First-principles data

We ran mBEEF on trigonal ordered InP0.25Sb0.75 (space group P3m1) (in the In4AsSb3 lattice) and found that its density of states within about 0.2 eV of the Fermi level is 0.039 states/eV per atom. We ran r2SCAN+SOC on orthorhombic La2Pt4ZnAg3 (space group C222) (+2% biaxial (100) strain at constant perpendicular cell length) and found that its density of states within about 0.2 eV of the Fermi level is 0.351 states/eV per atom, its energy relative to the unstrained cell is 12.44 meV/atom and its mean in-plane stress, positive in tension is 4.620 GPa. We ran HISS on cubic MgLu3O (space group Pm-3m) (ε_biax = +3% in the (111) plane) and found that its density of states within about 0.2 eV of the Fermi level is 0.503 states/eV per atom, its energy relative to the unstrained cell is 19.03 meV/atom and its mean in-plane stress, positive in tension is 4.683 GPa. We ran r²SCAN on rhombohedral Sr2RuGa (space group R3m) and found that its density of states within about 0.2 eV of the Fermi level is 0.819 states/eV per atom, its Drude plasma energy (mean over directions) is 3.770 eV, its Drude plasma energy (in the basal plane) is 4.052 eV, its Drude plasma energy (along c) is 3.130 eV, its resistivity times mean free path, ρλ (mean over directions) is 15.96 10⁻¹⁶ Ω m² and its resistivity times mean free path, ρλ (in the basal plane) is 14.56 10⁻¹⁶ Ω m². When hexagonal TaPdS2 (space group P-6m2) (in the VPdS2 lattice) is calculated with HSE, the density of states within about 0.2 eV of the Fermi level is 0.281 states/eV per atom and the mean Fermi velocity is 5.688 10⁵ m/s. We ran DFT-LDA on hexagonal HfAgGa (space group P-6m2) (in the HfAgSi lattice) and found that its density of states within about 0.2 eV of the Fermi level is 0.501 states/eV per atom and its mean Fermi velocity is 5.043 10⁵ m/s. Experimentally, unstrained Mn3Ge (D0_22, I4/mmm) has an ordered moment of 1.9 μB (for Mn, 298 K, composition Mn3.4Ge, site II). We ran PBEsol+SOC on tetragonal Mn3Ge (space group I4/mmm) (ε_biax = +1% in the (100) plane) (remark: not the ground state) and found that its density of states within about 0.2 eV of the Fermi level is 0.761 states/eV per atom, its largest spin moment on one atom is 1.787 μB and its largest orbital moment on one atom, in size is 0.023 μB. When CaZrIr2 (space group P4/mmm) (-1.5% biaxial strain in the (001) plane) is calculated with r²SCAN (remark: doubtful), the density of states within about 0.2 eV of the Fermi level is 0.337 states/eV per atom and the mean Fermi velocity is 6.777 10⁵ m/s. When hexagonal Ta3Ru2In3 (space group P-62m) is calculated with WC, the density of states within about 0.2 eV of the Fermi level is 0.442 states/eV per atom. When orthorhombic PbCu2O3 (space group Cmmm) (in the BaCu2O3 lattice) is calculated with DFT-LDA, the density of states within about 0.2 eV of the Fermi level is 0.333 states/eV per atom. When Mn4RhAu3 (space group I4/mmm) is calculated with WC (remark: not the ground state), the density of states within about 0.2 eV of the Fermi level is 0.678 states/eV per atom, the spin polarisation near the Fermi level is -40.89 % and the largest spin moment on one atom is 3.777 μB. We ran WC on Mg3Zr (space group P4/mmm) and found that its density of states within about 0.2 eV of the Fermi level is 0.639 states/eV per atom and its mean Fermi velocity is 4.762 10⁵ m/s. We ran r²SCAN on YZnGa3 (space group I4mm) and found that its density of states within about 0.2 eV of the Fermi level is 0.180 states/eV per atom, its Drude plasma energy (mean over directions) is 4.274 eV, its Drude plasma energy (in the basal plane) is 4.888 eV, its Drude plasma energy (along c) is 2.645 eV, its resistivity times mean free path, ρλ (mean over directions) is 25.04 10⁻¹⁶ Ω m² and its resistivity times mean free path, ρλ (in the basal plane) is 19.99 10⁻¹⁶ Ω m². When BaAu2 (space group P6/mmm) is calculated with mBEEF (remark: doubtful), the density of states within about 0.2 eV of the Fermi level is 0.373 states/eV per atom and the mean Fermi velocity is 5.789 10⁵ m/s. We ran AM05+SOC on cubic Ba2SrMg (space group F-43m) (remark: doubtful) and found that its density of states within about 0.2 eV of the Fermi level is 1.149 states/eV per atom and its mean Fermi velocity is 2.470 10⁵ m/s. When 1T-ZrTe2 (space group P-3m1) (+3% strain along the [11-20] axis, no transverse cell relaxation) is calculated with DFT-LDA, the density of states within about 0.2 eV of the Fermi level is 0.302 states/eV per atom, the mean Fermi velocity is 3.977 10⁵ m/s, the energy relative to the unstrained cell is 6.292 meV/atom and the uniaxial stress, positive in tension is 2.305 GPa.